Simulation summary

- 4H-SiC [No. 186], B interstitial, 4H polytype, charge +2, spin 1/2, about C3v symmetry, nucleus: C with 4 Si at 1.87 to 1.90 Å, 4.49 Å from the atom with the most spin, mean of 3 alike: r2SCAN on HSE06 geometries (remark: in a test radical the isotropic part was over 25% off the all-electron value) isotropic ¹³C hyperfine coupling constant 11.4 MHz, ¹³C anisotropic hyperfine parameter b (A∥ = a + 2b) 1.06 MHz
- cubic diamond (C), substitutional As atom, charge 0, spin 1/2, about C3v symmetry, nucleus: C with 4 C at 1.52 to 1.56 Å, 2.55 Å from the atom with the most spin, mean of 3 alike: PBEsol on HSE06 geometries (remark: the cell is far too small for this state) isotropic ¹³C hyperfine coupling constant 33.2 MHz, ¹³C anisotropic hyperfine parameter b (A∥ = a + 2b) -0.11 MHz, spin-up minus spin-down electron count in the atom's Voronoi cell 0.015 electrons
- baddeleyite-type HfO<sub>2</sub>, C–F defect pair (C<sub>O</sub>–F<sub>O</sub>), charge +2, spin 1/2, on the O site with 3 Hf at a mean 2.08 Å and the O site with 3 Hf at a mean 2.08 Å, about C1 symmetry, nucleus: C with 1 O at 1.45 Å and 2 Hf at 2.18 to 2.20 Å, part of the defect and with the most spin: PBEsol on HSE06 geometries isotropic ¹³C hyperfine coupling constant 75.3 MHz, ¹³C anisotropic hyperfine parameter b (A∥ = a + 2b) 58.5 MHz, spin-up minus spin-down electron count in the atom's Voronoi cell 0.668 electrons
- wurtzite AlN [P63mc], C on N's site, charge 0, spin 1/2, about Cs symmetry, nucleus: C with 4 Al at 1.93 to 2.03 Å, part of the defect and with the most spin: hybrid DFT (HSE06) isotropic ¹³C hyperfine coupling constant 19.1 MHz, ¹³C anisotropic hyperfine parameter b (A∥ = a + 2b) 55.2 MHz, spin-up minus spin-down electron count in the atom's Voronoi cell 0.616 electrons, local s-channel spin population (PAW-sphere projection) 0.013 electrons, integrated p spin density inside the atomic PAW sphere 0.313 electrons
- monoclinic ordered Hf<sub>0.5</sub>Zr<sub>0.5</sub>O<sub>2</sub> [No. 7], C–H defect pair (C<sub>O</sub>–H<sub>i</sub>), polar orthorhombic phase, Hf and Zr in alternate (001) planes, charge 0, spin 1/2, on the O site with 2 Hf and 1 Zr at a mean 2.11 Å, about C1 symmetry, nucleus: C with 1 H at 1.10 Å, 2 Hf at 2.15 to 2.29 Å and 1 Zr at 2.30 Å, part of the defect and with the most spin: DD-PBE0 on HSE06 geometries (remark: this charge is never the stable one) isotropic ¹³C hyperfine coupling constant 38.4 MHz, ¹³C anisotropic hyperfine parameter b (A∥ = a + 2b) 62.1 MHz, spin-up minus spin-down electron count in the atom's Voronoi cell 0.649 electrons
- alpha-Al<sub>2</sub>O<sub>3</sub>, C–N defect pair (C<sub>O</sub>–N<sub>O</sub>), charge +1, spin 1, about C1 symmetry, nucleus: C with 1 N at 1.37 Å and 3 Al at 2.02 to 2.14 Å, part of the defect and with the most spin: DD-PBE0 on HSE06 geometries (remark: the ground state is unsure) isotropic ¹³C hyperfine coupling constant 29.0 MHz, ¹³C anisotropic hyperfine parameter b (A∥ = a + 2b) -27.9 MHz, spin-up minus spin-down electron count in the atom's Voronoi cell 1.051 electrons
- diamond cubic Si [Fd-3m], As on Si's site next to interstitial C, charge 0, spin 1/2, about Cs symmetry, nucleus: C with 2 Si at 1.85 to 1.86 Å and 1 As at 1.90 Å, part of the defect and with the most spin: DD-PBE0 on HSE06 geometries (remark: sensitive to the k-mesh) isotropic ¹³C hyperfine coupling constant 56.5 MHz, ¹³C anisotropic hyperfine parameter b (A∥ = a + 2b) 49.3 MHz, spin-up minus spin-down electron count in the atom's Voronoi cell 0.553 electrons